Computed values

When an O atom (bonded to 2 In, 1 Ga and 1 Zn at 1.84 to 2.30 Å) in amorphous InGaZnO4 (cooled at 270 K/ps) (defect-free, quenched sample 2) is calculated with DFT (r2SCAN) (remark: such values missed their lab check; a learned potential made the glass), the nuclear quadrupole coupling constant C_Q of ¹⁷O is -3.05 MHz and the electric field gradient asymmetry parameter is 0.64.